With LDA, we obtain for SrAu3Ga2 (P6/mmm, no. 191) a computed energy band gap of 0.00 eV. With DD-RSH-CAM, we obtain for ZrGeC2 (P3m1, no. 156) a computed energy band gap of 1.83 eV. With rVV10, we obtain for CGa4Cl6O (R3m, no. 160) a hole conductivity effective mass (directional harmonic mean) of 1.123 m0. Calculations on Ga2Al3As4P (R3m, no. 160) with r2SCAN yield an E_f of -0.58 eV per atom. With optB88-vdW, we obtain for SnZnS2 (P6_3mc, no. 186) a mean atomic volume of 24.4 Å^3/atom. With PET-OMat-S (machine-learned potential), we obtain for Ti4MoWAl6 (C2/m, no. 12) (-0.8% uniaxial strain along [010]) a strain energy of 0.449 meV atom⁻¹ and a σ (uniaxial, tension positive) of -1.106 GPa. With BEEF-vdW, we obtain for LaSc2NO2 (P-3m1, no. 164) a mean atomic volume of 13.2 Å^3/atom. With rev-vdW-DF2, we obtain for Ag2ZnGeTe4 (I-42m, no. 121) an electronic DOS in a window of about ±0.2 eV centered on the Fermi energy of 0.217 states/eV per atom.